Computed values

Compound  Case  Functional  Shortest bond length Co-Si [Å]  Longest bond length Co-Si [Å]  Bond length Co-Al (to the adsorbate) [Å]
CoSi2(111) without adsorbates, its outer trilayer consisting of one Co plane between two Si planes  surface Co atom (bonded to 7 Si, and to Al of the adsorbate; 0.6 Å below the adsorbate-free surface's top heavy atom) beside intact adsorbed Al(NMe2)3, adsorbate coverage of 0.91 per nm²  r2SCAN+rVV10  2.22  2.34  2.42